At the HSE06+D3 level, BrI [Cmcm] (-3% biaxial strain in the (001) plane) shows an electron effective mass m* of 0.78 mₑ.
At the r2SCAN+rVV10 level, SnIn2CaO6 [R-3, rhombohedral] shows an electron effective mass m* of 0.33 mₑ.
According to DFT-PBEsol, Zn2CdMgS4 [R3m, rhombohedral] (biaxial ε∥ = -0.75%, (0001) plane) has an electron effective mass m* of 0.17 mₑ.
According to HSE06+D3(BJ), C4H9NO4Se [Pc, monoclinic] (biaxial ε∥ = -0.8%, (001) plane) (remark: doubtful) has an electron effective mass m* of 2.60 mₑ.
According to MVS, SnInAlMgO6 [R3, rhombohedral] has an electron effective mass m* of 0.30 mₑ.
According to DFT-PBEsol, AgAuZnSiS4 [I-4] has an electron effective mass m* of 0.15 mₑ.
At the DFT-PBEsol level, Cu2HgSiS2TeSe [P1] (-1.5% biaxial strain in the (001) plane) (remark: doubtful: the gap is so narrow that the bands may be inverted) shows an electron effective mass m* of 0.07 mₑ.
At the HISS level, RhYLiSb [F-43m, cubic] shows an electron effective mass m* of 0.31 mₑ.
At the DFT-r2SCAN level, GaHgCsF6 [P312, trigonal] (+3% [11-20]/[1-100] shear strain) shows an electron effective mass m* of 0.79 mₑ.
At the HSE06+D3(BJ) level, C6H10Cl4N4Ni [P-1, triclinic] (remark: doubtful) shows an electron effective mass m* of 2.42 mₑ.
According to DFT-r2SCAN, ordered Sn0.1Ge0.3Si0.6 [I-4m2, tetragonal] has an electron effective mass m* of 0.27 mₑ.
At the DFT-r2SCAN level, Ti2LuYO7 [C2, monoclinic] (remark: doubtful) shows an electron effective mass m* of 2.87 mₑ.
According to DFT-PBEsol, Mg3Hg2S4Se [R3m, rhombohedral] (fixed Pb2Mg3S4Se cell) (remark: doubtful: the gap is so narrow that the bands may be inverted) has an electron effective mass m* of 0.07 mₑ.
At the GLLB-SC level, CdZn3SSe3 [Cm] shows an electron effective mass m* of 0.13 mₑ.
At the GLLB-SC level, Zn3BeSe4 [P-43m, cubic] (+1.5% uniaxial strain parallel to [001]) shows an electron effective mass m* of 0.16 mₑ.
According to r2SCAN+D3(BJ), In2Ga4TeS3Se2 [Cm] (+1.5% shear strain between [010] and [001]) has an electron effective mass m* of 0.27 mₑ.
According to DFT (LDA), Lu2Ge2O5 [P-3m1] (on the lattice of Sc2Ge2O5) has an electron effective mass m* of 0.55 mₑ.
According to GLLB-SC, Bi2Te3 (bismuth telluride) [P-3m1, trigonal] has an electron effective mass m* of 0.14 mₑ. In experiments on Bi2Te3 (tetradymite, R-3m), the electron mass is 0.58 m_e (density-of-states).
At the DFT (LDA) level, C6H5BrN2 [P-1] (remark: doubtful) shows an electron effective mass m* of 4.46 mₑ.
According to HSE06+D3(BJ), C10Br8N2 [P2_1/c, monoclinic] (remark: doubtful) has an electron effective mass m* of 2.54 mₑ.
At the TM level, Cu2BeGeS4 [Aem2, orthorhombic] shows an electron effective mass m* of 0.45 mₑ.
According to rVV10, SnPbCd2Br4I4 [P-1] (+2.25% biaxial strain in the (100) plane) has an electron effective mass m* of 0.33 mₑ.
According to DFT-r2SCAN, AlSr2BaO4F [I4/mcm, tetragonal] (biaxial ε∥ = -1.6%, (110) plane) has an electron effective mass m* of 1.11 mₑ.
At the DFT-HSE06 level, γ-magnesium hydride (+0.8% uniaxial strain parallel to [010]) shows an electron effective mass m* of 0.51 mₑ.
According to DFT-r2SCAN, Cd5BeS4Te2 [P3m1, trigonal] (remark: doubtful: the gap is so narrow that the bands may be inverted) has an electron effective mass m* of 0.13 mₑ.
According to DFT-r2SCAN, ScSiO [R-3m] has an electron effective mass m* of 0.78 mₑ.
At the DFT-PBEsol level, beta-lutetium pyrosilicate (+1.12% [001]/[010] shear strain) shows an electron effective mass m* of 0.46 mₑ.
At the DFT-HSE06 level, Sr4As2ClBr [P-1, triclinic] (at 3 GPa) shows an electron effective mass m* of 0.35 mₑ.
According to optB88-vdW, SiSSe [Ima2, orthorhombic] has an electron effective mass m* of 0.79 mₑ.
According to r2SCAN+D3(BJ), S (sulfur) [C2/c, monoclinic] (biaxial ε∥ = +1.5%, (100) plane) has an electron effective mass m* of 0.83 mₑ.
According to DFT-PBEsol, ZnRb2Cl2Br2 [I4/mmm, tetragonal] has an electron effective mass m* of 0.46 mₑ.
According to DFT-r2SCAN, CdTl2MgF6 [P4/mmm, tetragonal] (at 3 GPa) has an electron effective mass m* of 0.46 mₑ.